Calculated properties

compound & space group & case & theory & remark & result \\
\hline
otherwise H-terminated Si(001)-2×1 & - & band of the Ge-H stretch of GeH bonded to Ge and two Si (one mode per cell) at the reacting site before the step Br* + H* → HBr(g) (at the two atoms of one dimer (Ge-Br and Ge-H)), 2.4 nm² cell & rev-vdW-DF2 & - & ω_harm 1995 cm-1 \\
β-SiC & - & boron substitutional on carbon next to a boron substitutional on silicon, 3C polytype, charge -1, spin 1/2, about C3v symmetry, nucleus: B with 3 C at 1.70 Å, part of the defect, 2.06 Å from the atom with the most spin & r²SCAN on HSE06 geometries & in a test radical the isotropic part was over 25% off the all-electron value & isotropic ¹¹B hyperfine coupling constant 23.6 MHz; axial part b of the boron-11 hyperfine tensor (where A∥ = a + 2b) 17.9 MHz \\
Mo3Al & Pm-3n & vacancy-mediated tin diffusion, on Mo's site, paired with a vacancy of Mo & optB86b-vdW on r²SCAN geometries & not checked against measurements & binding energy of the solute–vacancy pair (positive values mean binding) 1.62 eV \\
hexagonal La2O3 & P-3m1 & Ni on La's site, net spin 2 μB at charge -1 and 1 μB at charge -2, in a metastable form at charge -1 & HISS & it has rearranged away from the named sites; such values missed their lab check & Franck–Condon relaxation energy in charge state -1 after a vertical transition from charge state -2 1.26 eV; Huang–Rhys factor on the q = -1 potential energy surface, starting from the q = -2 structure 43; effective phonon energy ħΩ in charge state -1, along the -1/-2 configuration coordinate 25 meV; Franck–Condon relaxation energy in charge state -2 after a vertical transition from charge state -1 1.27 eV; Huang–Rhys factor on the q = -2 potential energy surface, starting from the q = -1 structure 40; effective phonon energy ħΩ in charge state -2, along the -1/-2 configuration coordinate 28 meV \\